LDA gives AgSnInSe3 (space group #63) a hole conductivity effective mass (directional harmonic mean) of 0.352 m₀.